Simulation summary

We ran r2SCAN on a (02-21)-oriented ScHf2NbCo8 surface [R3m, rhombohedral] and found that its surface energy γ is 2.51 J/m².

We ran r2SCAN on Mg2ZnO3 [P-3m1, trigonal] and found that its lattice thermal conductivity along the most conductive direction at 300 K (BTE, r2SCAN) is 14.30 W m⁻¹ K⁻¹ and its κL(isotopically pure)/κL(natural) − 1 (r2SCAN, 300 K) is 3.72 %.